Simulation summary

the aqueous cleavage of the Si-O bond of Si(C2H5)(CH3)2-OSiH3 (a cluster model of a silylated oxide or low-k film) by HF (3 further explicit waters, etchant at 1 mol/L, an alternative to the lowest path found, associative path) was studied in ωB97M-V/SMD//B3LYP-D4 (remark: this method missed its lab check), where its Gibbs free energy barrier at 25 °C (largest rise from the reactants or any preceding minimum) equals 110.5 kJ mol⁻¹.
HF-induced Ga–O cleavage of Ga(OH)₂(H₂O)–OZn(OH)(H₂O)₂ in the aqueous phase (cluster representing an oxide of In, Ga, Zn or Sn, such as IGZO or ITO) (3 further explicit waters, etchant at 1 mol/L, a path on which the metal first binds the new group) was studied in PBE0-D3(BJ)/SMD//B3LYP-D4 (remark: this method missed its lab check; the metal has fewer neighbors than in many solids, so may react far more easily than its film; the metal may hold too few waters; ωB97M-V's barriers on metals are below measured ones; forms with a further bridge, which can be much lower, were left out), where its Gibbs free energy barrier at 25 °C (largest rise from the reactants or any preceding minimum) equals 40.7 kJ mol⁻¹ and its decadic logarithm of the Eyring–Polanyi rate per bond in s⁻¹ at 25 °C with etchant at 1 mol dm⁻³ equals 5.7.
the aqueous cleavage of the Ti-N bond of Ti(OOH)(OH)2-NHTi(OH)3 (a cluster model of titanium nitride in peroxide) by HCl (3 further explicit waters, etchant at 1 mol/L, its parts already together, an alternative to the lowest path found, a path on which the metal first binds the new group) was studied in PBE0-D3(BJ)/SMD//B3LYP-D4 (remark: this method missed its lab check; rough, as a constrained structure stands in for a saddle; the metal has fewer neighbors than in many solids, so may react far more easily than its film; the metal may hold too few waters; ωB97M-V's barriers on metals are below measured ones; forms with a further bridge, which can be much lower, were left out), where its Gibbs free energy barrier at 25 °C (largest rise from the reactants or any preceding minimum) equals 69.3 kJ mol⁻¹.
the aqueous-phase reaction of OH⁻ with SiF₃-SiH(SiH₃)₂ (Si cluster model) that breaks the Si-Si bond (3 further explicit waters, etchant at 1 mol/L, associative path) was studied in ωB97M-V/C-PCM//B3LYP-D4 (remark: this method missed its lab check), where its Gibbs free energy barrier at 25 °C (largest rise from the reactants or any preceding minimum) equals 54.8 kJ mol⁻¹ and its decadic logarithm of the Eyring–Polanyi rate per bond in s⁻¹ at 25 °C with etchant at 1 mol dm⁻³ equals 3.2.
Within PBE0-D3(BJ)/SMD//B3LYP-D4, the Ge-Ge bond oxidation of Ge(OH)₃-GeH₃ (germanium cluster model) by peracetic acid with HF in aqueous solution (3 further explicit waters, etchant at 1 mol/L, its parts already together, multistep oxidation) (remark: this method missed its lab check; ωB97M-V's barriers for Ge and SiGe are far above those from measured etch rates) is found to have a Gibbs free energy barrier at 25 °C (largest rise from the reactants or any preceding minimum) of 87.0 kJ mol⁻¹ and a decadic logarithm of the Eyring–Polanyi rate per bond in s⁻¹ at 25 °C with the pre-formed etchant complex at 1 mol dm⁻³ of -2.4.
Within LC-ωPBE-D3(BJ)/SMD//B3LYP-D4, solution-phase (water) cleavage of Ge-H in cluster GeH(SiH₃)₂-H representing SiGe, by H2O aided by NH₃ (3 further explicit waters, etchant at 1 mol/L, direct path with no adduct) (remark: this method missed its lab check; ωB97M-V's barriers for Ge and SiGe are far above those from measured etch rates) is found to have a Gibbs free energy barrier at 25 °C (largest rise from the reactants or any preceding minimum) of 144.9 kJ mol⁻¹ and a decadic logarithm of the Eyring–Polanyi rate per bond in s⁻¹ at 25 °C with etchant at 1 mol dm⁻³ of -12.6.
Within LC-ωPBE-D3(BJ)/SMD//B3LYP-D4, aqueous Si–N cleavage of the Si(NH₂)₂(OH)-NH₂ cluster model of SiN_x with water as the reactant and NH₃ as the promoter (3 further explicit waters, etchant at 1 mol/L, direct path with no adduct) (remark: this method missed its lab check; ωB97M-V's Si-N barriers are far below those from measured etch rates) is found to have a Gibbs free energy barrier at 25 °C (largest rise from the reactants or any preceding minimum) of 58.1 kJ mol⁻¹ and a decadic logarithm of the Eyring–Polanyi rate per bond in s⁻¹ at 25 °C with etchant at 1 mol dm⁻³ of 2.6.
the aqueous cleavage of the Sn-N bond of SnF3-NHSn(OH)3 (a cluster model of the oxidised surface of a nitride of Sn) by OH⁻ (3 further explicit waters, etchant at 1 mol/L, hydrolysis) was studied in LC-ωPBE-D3(BJ)/SMD//B3LYP-D4 (remark: this method missed its lab check; rough, as its top isn't a saddle; the metal has fewer neighbors than in many solids, so may react far more easily than its film; the metal may hold too few waters; ωB97M-V's barriers on metals are below measured ones; forms with a further bridge, which can be much lower, were left out), where its Gibbs free energy barrier at 25 °C (largest rise from the reactants or any preceding minimum) equals 96.7 kJ mol⁻¹ and its decadic logarithm of the Eyring–Polanyi rate per bond in s⁻¹ at 25 °C with etchant at 1 mol dm⁻³ equals -4.2.
Within ωB97M-V/C-PCM//B3LYP-D4, the aqueous cleavage of the Si-O bond of Si(CH3)2-O in the ring Si(CH3)2O(SiH2O) (a cluster model of a low-k organosilicate) by HF (3 further explicit waters, etchant at 1 mol/L, associative path) (remark: this method missed its lab check; a structure keeps a stray imaginary mode) is found to have a Gibbs free energy barrier at 25 °C (largest rise from the reactants or any preceding minimum) of 48.7 kJ mol⁻¹ and a decadic logarithm of the Eyring–Polanyi rate per bond in s⁻¹ at 25 °C with etchant at 1 mol dm⁻³ of 4.3.
Within PBE0-D3(BJ)/SMD//B3LYP-D4, the aqueous cleavage of the In-O bond of InF2(H2O)-OIn(OH)2(H2O) (a cluster model of In2O3) by HF with H3O⁺ (3 further explicit waters, etchant at 1 mol/L, its parts already together, an alternative to the lowest path found, a path on which the metal first binds the new group) (remark: this method missed its lab check; the metal has fewer neighbors than in many solids, so may react far more easily than its film; the metal may hold too few waters; ωB97M-V's barriers on metals are below measured ones; forms with a further bridge, which can be much lower, were left out) is found to have a Gibbs free energy barrier at 25 °C (largest rise from the reactants or any preceding minimum) of 46.4 kJ mol⁻¹.
Within r2SCAN-D4/SMD//B3LYP-D4, the breaking of the Sc-N bond in a cluster model of ScN, Sc(OH)F(H₂O)-NHSc(OH)₂(H₂O), on reaction with HCl in the aqueous phase (3 further explicit waters, etchant at 1 mol/L, its parts already together, a path on which the metal first binds the new group) (remark: this method missed its lab check; the metal has fewer neighbors than in many solids, so may react far more easily than its film; the metal may hold too few waters; ωB97M-V's barriers on metals are below measured ones; forms with a further bridge, which can be much lower, were left out) is found to have a Gibbs free energy barrier at 25 °C (largest rise from the reactants or any preceding minimum) of 44.6 kJ mol⁻¹ and a decadic logarithm of the Eyring–Polanyi rate per bond in s⁻¹ at 25 °C with the pre-formed etchant complex at 1 mol dm⁻³ of 5.0.
Within ωB97M-V/SMD//B3LYP-D4, the breaking of the Sc-O bond in a cluster model of Sc₂O₃, Sc(OH)₂(H₂O)-OSc(OH)₂(H₂O), on reaction with HCl in the aqueous phase (3 further explicit waters, etchant at 1 mol/L, its parts already together, a path on which the metal first binds the new group) (remark: this method missed its lab check; the metal has fewer neighbors than in many solids, so may react far more easily than its film; the metal may hold too few waters; ωB97M-V's barriers on metals are below measured ones; forms with a further bridge, which can be much lower, were left out) is found to have a Gibbs free energy barrier at 25 °C (largest rise from the reactants or any preceding minimum) of 48.4 kJ mol⁻¹ and a decadic logarithm of the Eyring–Polanyi rate per bond in s⁻¹ at 25 °C with the pre-formed etchant complex at 1 mol dm⁻³ of 4.3.
Within r2SCAN-D4/SMD//B3LYP-D4, the aqueous cleavage of the Cd-S bond of Cd(OH)(H2O)2-SH (a cluster model of CdS) by HF (3 further explicit waters, etchant at 1 mol/L, an alternative to the lowest path found, direct path with no adduct) (remark: this method missed its lab check; the metal has fewer neighbors than in many solids, so may react far more easily than its film; the metal may hold too few waters; ωB97M-V's barriers on metals are below measured ones) is found to have a Gibbs free energy barrier at 25 °C (largest rise from the reactants or any preceding minimum) of 65.1 kJ mol⁻¹.
Within PBE0-D3(BJ)/SMD//B3LYP-D4, H₃PO₄-assisted hydrolysis of the Si–N bond in the SiCN cluster model Si(OH)₃-N(CH₃)₂ in aqueous solution (3 further explicit waters, etchant at 1 mol/L, associative path) (remark: this method missed its lab check; ωB97M-V's Si-N barriers are far below those from measured etch rates) is found to have a Gibbs free energy barrier at 25 °C (largest rise from the reactants or any preceding minimum) of 24.5 kJ mol⁻¹ and a decadic logarithm of the Eyring–Polanyi rate per bond in s⁻¹ at 25 °C with etchant at 1 mol dm⁻³ of 8.5.
Within ωB97M-V/SMD//B3LYP-D4, breaking of the Ga–N bond in the GaN model compound Ga(OH)₂(H₂O)-NHGa(OH)₂(H₂O) by ethanoic acid under aqueous conditions (3 further explicit waters, etchant at 1 mol/L, a path on which the metal first binds the new group) (remark: this method missed its lab check; the metal has fewer neighbors than in many solids, so may react far more easily than its film; the metal may hold too few waters; ωB97M-V's barriers on metals are below measured ones; forms with a further bridge, which can be much lower, were left out) is found to have a Gibbs free energy barrier at 25 °C (largest rise from the reactants or any preceding minimum) of 54.3 kJ mol⁻¹ and a decadic logarithm of the Eyring–Polanyi rate per bond in s⁻¹ at 25 °C with etchant at 1 mol dm⁻³ of 3.3.
Within ωB97M-V/SMD//B3LYP-D4, HCl-driven scission of the Ge–O bond of Ge(GeH₃)₃–OGeH₃, a cluster model of native germanium oxide, in aqueous solution (3 further explicit waters, etchant at 1 mol/L, its parts already together, an alternative to the lowest path found, direct path with no adduct) (remark: this method missed its lab check) is found to have a Gibbs free energy barrier at 25 °C (largest rise from the reactants or any preceding minimum) of 26.1 kJ mol⁻¹.